{"compound": "zirconium gallium antimonide (Zr4GaSb)", "space_group": "P4/mcc", "system": "Zn_Ga center, on 1 of 4 sublattice sites", "method": "HSE06", "remark": "doubtful: it includes the strain energy of another functional's geometry", "energy of substitution [eV]": 1.34}
{"compound": "AsSeCl", "space_group": "P21/m", "system": "freestanding sheet, N = 2 layers", "method": "HSEsol", "calculated band gap [eV]": 1.64}
{"compound": "thallium gold oxide (TlAu3O6)", "space_group": "C2/m", "system": "freestanding sheet, layer count 1", "method": "HSE06+D3", "mean NN distance [Å]": 2.009, "vertical distance between the top and bottom atoms [Å]": 1.571, "a-axis lattice constant [Å]": 6.651}
{"compound": "sodium lithium zinc selenide (NaLiZnSe2)", "space_group": "C2/m", "method": "PBEsol", "calculated band gap [eV]": 1.72}
{"compound": "intermetallic Mg3Ga2Al", "system": "(010)-oriented film, thickness ≈ 7 Å, indexed as {001} in the underlying tetragonal cell", "method": "HSE06", "calculated band gap [eV]": 0.00}
{"compound": "ordered Ba0.5Sr0.5Se0.5Te0.5(11-20) slab", "space_group": "R3m", "system": "slab thickness = 4.6 Å", "method": "WC", "remark": "doubtful: it includes the strain energy of another functional's geometry", "specific surface energy [J/m^2]": 0.49}
{"compound": "AlB2-type TiB2", "system": "Re_Ti center, on 1 of 8 sublattice sites", "method": "r2SCAN", "a-axis lattice constant [Å]": 3.027, "c [Å]": 3.204, "mean distance between the dopant and its 12 nearest neighbours [Å]": 2.380, "ΔV/V (per-atom volumes) [%]": -0.432}
{"compound": "Ni2GaS3", "space_group": "Cc", "method": "HISS", "calculated band gap [eV]": 0.00}
{"compound": "NaAlF4", "space_group": "Cmcm", "system": "(110) surface, 10.6 Å film", "method": "PBEsol", "calculated minimum direct band gap [eV]": 6.173}
{"compound": "SiTe2", "space_group": "P41212", "method": "PBEsol", "electron band mass [mₑ]": 0.46}
{"compound": "Ag2GaBS4", "space_group": "I-4", "method": "HSE06", "average volume per atom [Å3/atom]": 18.9}
{"compound": "vanadium nitride (V4N3)", "space_group": "Fmmm", "method": "r2SCAN", "average volume per atom [Å3/atom]": 9.4}
{"compound": "SrAuF4", "space_group": "I4/mcm", "method": "r2SCAN", "density of states N(E) averaged over approximately EF ± 0.4 eV [states/eV per atom]": 0.446}
{"compound": "cubic perovskite SrFeO3", "system": "neutral V_Fe center, supercell size: 35 atoms", "method": "PBEsol+DMFT", "maximum PM-phase persistent d-shell moment [Bohr magnetons]": 3.156, "largest unscreened (instantaneous) d-shell local moment [Bohr magnetons]": 3.391}
{"compound": "pyrite-type GeN2(001) slab", "system": "slab thickness = 4.7 Å", "method": "HSE06", "calculated band gap [eV]": 2.35}
{"compound": "ordered Ga0.5Al0.5As", "space_group": "P3m1", "system": "neutral V_As center (site 5 of 6), supercell size: 48 atoms", "method": "HSE06", "calculated HOMO-LUMO energy gap ΔEHL [eV]": 0.000}